Calculations on wz-AlN:Li,Ti with 4.17% Li and 8.33% Ti as percentages of all cation sites (stress-free, single Al42Ti4Li2N48 special quasirandom structure, lowest-barrier path found without constraints for polarization reversal in 48 formula units) with HSE06 on r2SCAN+rVV10 geometries (remark: not checked against measurements) yield a polarisation switching barrier of 66.0 meV per formula unit.

With r2SCAN with half a core hole, we obtain for an O atom (neighbours Ga at 1.85 Å (which has 4 O), Zn at 2.01 Å (4 O), Ga at 2.09 Å (5 O), Zn at 2.21 Å (5 O); 3.75 Å from the defect) at an O vacancy (charge 0; the missing O was bonded to 2 In and 1 Zn; nearest metals In at 1.8 Å, In at 1.8 Å, Zn at 2.9 Å, Zn at 3.4 Å and Ga at 3.6 Å) in amorphous InGaZnO4 (a-InGaZnO4) (broadening = 1 eV, energy calibrated to expt. ZnO peak) (remark: not checked against measurements; a learned potential made the glass) a σ_peak (O K-edge absorption, 1st of 3 peaks) of 1.12 Mb, a σ_abs at O K-edge peak 2 of 3 of 1.17 Mb and a photoabsorption cross-section σ at the 3rd of 3 O K-edge peaks of 0.53 Mb.

Calculations on amorphous indium gallium zinc oxide (In:Ga:Zn = 1:3:2 in atomic ratio) with interstitial hydrogen (sample #4, 168 atoms) with DD-PBE0 + transition-state theory with r2SCAN prefactors (remark: a learned potential made the glass; the activation energy is too high, to judge by measurements) yield a log10 D (cm²/s) at 100 °C, EF at the CBM, with trapping in charge state -1 of -24.4, a log10 D (cm²/s) at 200 °C, EF at the CBM, with trapping in charge state -1 of -19.5, a log10 D (cm²/s) at 300 °C, EF at the CBM, with trapping in charge state -1 of -16.3 and a log10 D (cm²/s) at 400 °C, EF at the CBM, with trapping in charge state -1 of -14.1.

With rev-vdW-DF2, we obtain for cyclo[CH(O)CH2CH2CHCHCH]* + * → cyclo[CH(O)CH2CHCHCHCH]* + H* over Mo(110) (remark: not checked against measurements) a surface reaction energy ΔE, each adsorbate in its own cell of -0.57 eV.

With HSE06-D3(BJ)//r2SCAN+rVV10 with a ωB97M-V cluster correction, we obtain for the etch step (*O)2Si(OH)2 + H2O(g) + H2O(g) → (*O)Si(OH)3 + *OH + H2O(g) (H2O breaking the Si-O back bond, with a second H2O as the proton's relay) on low-quartz SiO2 (0001) surface covered with geminal silanols at 9.7 OH groups per nm² (computational cell spanning 1.44 nm² in the surface plane) (remark: r2SCAN+rVV10 missed its lab check on barriers) an activation energy from the adsorbed state of 2.04 eV, a relative TS energy (separated reactants = 0) of 0.98 eV and an Ea,rev (from adsorbed products) of 0.65 eV.

Calculations on a free-standing (112) slab of tetragonal (P42/nmc) ZrO2 with 8 cation layers (3 adsorbed HCl per face per 37 Å² surface unit cell, indices based on a 3.6 × 3.6 × 5.2 Å unit cell) with r2SCAN+rVV10 (remark: not checked against measurements; it may have no barrier to the lower form; only metastable) yield a surface energy γ (mean of both faces, relative to the crystal and free HCl at 0 K) of -0.41 J/m^2, an E_rel w.r.t. monoclinic P21/c bulk and HCl(g) at 0 K of -56.2 meV per cation, a mean HCl uptake energy per molecule, relative to the adsorbate-free film (negative if downhill) of -1.806 eV and an E − E_min (E_min: lowest energy found for this film) of 13 meV per cation.

With B3LYP-D4/C-PCM with no outer waters, we obtain for aqueous [Ru(CH3O3S)(H2O)5]²⁺ (octahedral, doublet, ligand bound by 1 sulfuryl O; ligand, in any protonation state: methanesulfonate) a length of the O–H bond to the most positive H atom of 0.975 Å, an E_ZPE of 476.8 kJ mol⁻¹ and a coordination number of Ru of 6.

Calculations on the band of the antisymmetric Al-F stretch of F bonded to two Al (mixed with the skeletal bend at Al bonded to three F and three O; the higher in wavenumber of 2 such; one mode per cell) on fluorinated α-Al2O3(0001), with 15.3 bridging F per nm² (cell covering 1.4 square nanometres) with r2SCAN+rVV10 yield a mean length of the bonds involved in the stretch of 1.805 Å, a bond-projected interatomic force constant in Cartesian coordinates of 9.2 eV/Å² and a contribution of the assigned motion to the band of 67 %.